ScAuGe (space group F-43m) by GW (G0W0 from PBE) -> theoretical minimum vertical band gap 0.936 eV
rock-salt NaBr (space group Fm-3m), under biaxial strain of -1% in the (110) plane by r2SCAN -> theoretical minimum vertical band gap 5.035 eV [lab value: unstrained NaBr (NaCl structure, Fm-3m): band gap = 7.5 eV (approximate value)]
B2NAs (space group P-4m2), under biaxial strain of +1% in the (100) plane by HSE06 -> theoretical minimum vertical band gap 0.732 eV
ScAl2N3 (space group I-4m2), fixed GaAl2N3 cell by PBEsol -> theoretical minimum vertical band gap 2.358 eV